{"formula": "amorphous In-Ga-Zn-O (In:Ga:Zn = 1:4:1)", "case": "H atom (neighbours Ga at 1.71 Å (which has 3 O), Ga at 1.80 Å (3 O); nearest O at 2.64 and 2.80 Å) at an O vacancy holding one H (charge +1; as H on metal; the missing O was bonded to 2 Ga and 1 Zn; nearest metals Ga at 1.9 Å, Ga at 1.9 Å, Zn at 2.3 Å, Zn at 3.6 Å and Zn at 3.7 Å)", "xc": "r2SCAN meta-GGA", "remark": "such values missed their lab check, which had only other elements; a learned potential made the glass", "nuclear quadrupole coupling constant C_Q of ²H [MHz]": 0.071, "asymmetry parameter η of the electric field gradient tensor": 0.24}
{"formula": "amorphous Ga-Zn oxide (Ga:Zn = 5:1)", "case": "H atom (of a hydroxyl; nearest O at 1.089 and 1.32 Å; its O has Ga at 1.82 Å (which has 4 O), Ga at 1.85 Å (4 O)) at an O vacancy with two H 2.7 and 4.2 Å away (charge +2; as one H on metal and a hydroxyl; the missing O was bonded to 3 Ga; the metals nearest to the vacant site are Ga at 2.0 Å, Ga at 2.1 Å, Ga at 2.4 Å, Ga at 2.8 Å and Ga at 3.4 Å)", "xc": "LAK on r²SCAN geometries", "remark": "such values missed their lab check, which had only other elements; a learned potential made the glass", "nuclear quadrupole coupling constant C_Q of ²H [MHz]": 0.070, "asymmetry parameter η of the electric field gradient tensor": 0.36}
{"formula": "amorphous In-Zn oxide (In:Zn = 5:1)", "case": "H atom (of a hydroxyl; nearest O at 0.982 and 1.69 Å; its O has In at 2.11 Å (which has 6 O), In at 2.25 Å (5 O), In at 2.26 Å (6 O)) at interstitial H (charge -1; as a hydroxyl; nearest metals Zn at 2.2 Å, In at 2.3 Å, In at 2.6 Å, In at 2.8 Å and In at 3.4 Å)", "xc": "r2SCAN meta-GGA", "remark": "such values missed their lab check, which had only other elements; a learned potential made the glass; it may ionize in a larger cell; metals trap two of the electrons, and in HSE06 such forms are almost never as stable as charge +1", "nuclear quadrupole coupling constant C_Q of ²H [MHz]": 0.236, "asymmetry parameter η of the electric field gradient tensor": 0.04}
{"formula": "amorphous Ga-Zn-O with Ga:Zn = 1:5", "case": "H atom (of a hydroxyl; nearest O at 0.970 and 2.86 Å; its O has Zn at 2.06 Å (which has 4 O), Zn at 2.14 Å (5 O), Ga at 2.15 Å (5 O)) at interstitial H (charge +1; as a hydroxyl; nearest metals Zn at 2.5 Å, Zn at 2.5 Å, Ga at 2.7 Å, Zn at 2.9 Å and Zn at 3.3 Å)", "xc": "HSE06 on r²SCAN geometries", "remark": "such values missed their lab check, which had only other elements; a learned potential made the glass", "nuclear quadrupole coupling constant C_Q of ²H [MHz]": 0.297, "asymmetry parameter η of the electric field gradient tensor": 0.02}